We ran HSE06 on a V_Ga-B_Ga pair in GaN (charge 0, spin 3/2, about C1 symmetry, nucleus: Ga with 4 N at 1.92 to 2.00 Å, 2.0 Å from the atom with the most spin) (remark: the isotropic part lacks core polarization) and found that its principal ⁶⁹Ga hyperfine value (smallest in size) is -29.6 MHz, its principal ⁶⁹Ga hyperfine value (middle in size) is -31.8 MHz and its principal ⁶⁹Ga hyperfine value (largest in size) is -33.6 MHz.